Calculations on CsHgAlP2 in C2/m, No. 12 with PET-MAD-S 1.6 (machine-learned potential) yield a ΔEf of -0.36 eV per atom. With BEEF-vdW, we obtain for NbPtS2TeSe in P1, No. 1 (P1 configuration, 80% heteroatomic pairs) (remark: doubtful: it includes the strain energy of another functional's geometry) a ΔEf of -0.53 eV per atom. Calculations on Ga5N2P2As in Imm2, No. 44 with rSCAN (remark: doubtful: it includes the strain energy of another functional's geometry) yield a ΔEf of -0.36 eV per atom. With MS0, we obtain for Mo6InSi in P4/mmm, No. 123 a ΔEf of 0.18 eV per atom. With MACE-MPA-0 (machine-learned potential), we obtain for Ag2ZnSnSTe3 in Cm, No. 8 a ΔEf of -0.27 eV per atom. Calculations on Na4TeO5 in I4, No. 79 with MACE-MPA-0 (machine-learned potential) yield a ΔEf of -1.64 eV per atom. Calculations on Sc5Co4Ga in P4/mmm, No. 123 with LDA (remark: doubtful: it includes the strain energy of another functional's geometry) yield a ΔEf of -0.47 eV per atom. Calculations on Fe4CoMn3 in P4/mmm, No. 123 with PET-OMat-S (machine-learned potential) yield a ΔEf of 0.03 eV per atom. With N12, we obtain for Zr2TeSe in P-1, No. 2 (remark: doubtful: it includes the strain energy of another functional's geometry) a ΔEf of -1.06 eV per atom. Calculations on ZrCr2MnO8 in Cm, No. 8 with PBEsol yield a ΔEf of -2.16 eV per atom. With RPA@r²SCAN, we obtain for Ti4B3C in Pm-3m a ΔEf of -0.42 eV per atom. Calculations on Cu4AuIn in C2/m with PBEsol yield a ΔEf of -0.03 eV per atom.